First-principles data

gallium arsenide (GaAs), platinum replacing gallium, charge +1, spin 1, about Cs symmetry, nucleus: As with 4 Ga at 2.45 to 2.46 Å, 6.2 Å from the atom with the most spin, mean of 2 alike, the lower in isotropic coupling's size of 2 such | DD-PBE0 on HSE06 geometries (remark: the ground state is unsure; sensitive to the k-mesh; the isotropic part lacks core polarization) | ⁷⁵As isotropic hyperfine coupling constant a_iso 10.6 MHz | axial hyperfine interaction parameter b for ⁷⁵As (where A∥ = a + 2b) 7.46 MHz